We ran r2SCAN on trigonal CsK2YNb2O8 (P-3m1) and found that its epitaxial strain on 4H-SiC(0001) at the optimal symmetry-conserving lattice match is 0.2 %, its smallest commensurate supercell area on 4H-SiC(0001) with strain ≤ 2% is 33 Å², its misfit strain for the best simple symmetry-preserving match to 4H-SiC(0001) is 0.2 % and its lattice mismatch strain on 4H-SiC(0001) (best simple match) is 0.2 %.